Computed values

With r2SCAN, we obtain for Au5CuSn6 [R-3] an electronic DOS in a window of about ±0.4 eV centered on the Fermi energy of 0.345 states/eV per atom.
Calculations on a substitutional C impurity at the N site (next to 6 Ti) in ordered Zr0.5Ti1.5NbN3 [P4/mmm] (8.33% C-doped) with r2SCAN yield an electronic DOS in a window of about ±0.4 eV centered on the Fermi energy of 0.431 states/eV per atom.
Calculations on CoNi4Si10 [Immm] with LDA yield an electronic DOS in a window of about ±0.4 eV centered on the Fermi energy of 0.235 states/eV per atom.
Calculations on Sn substituting for Mg in MgAl3 [Cmmm] (1 in 8) with PBE (remark: doubtful) yield an electronic DOS in a window of about ±0.4 eV centered on the Fermi energy of 0.363 states/eV per atom.
With PBE, we obtain for CoAl4 [R-3m] an electronic DOS in a window of about ±0.4 eV centered on the Fermi energy of 0.533 states/eV per atom, a spin polarisation near the Fermi level of -15.34 % and a maximum spin magnetic moment on a single atom of 0.626 μ_B.
Calculations on a substitutional Cu impurity at the Pt site in L11 PtPd (1 of 16 replaced) with PBE (remark: doubtful) yield an electronic DOS in a window of about ±0.4 eV centered on the Fermi energy of 1.549 states/eV per atom.
With PBE, we obtain for a neutral vacancy on the O sublattice (4-fold site) in ordered K0.5Li0.5Ti2O4 [F-43m] (supercell of 28 atoms) an electronic DOS in a window of about ±0.4 eV centered on the Fermi energy of 0.454 states/eV per atom.
Calculations on a neutral vacancy on the La sublattice in lanthanum diantimonide (LaSb2) [Cmce] (supercell of 24 atoms) with r2SCAN (remark: doubtful) yield an electronic DOS in a window of about ±0.4 eV centered on the Fermi energy of 0.435 states/eV per atom.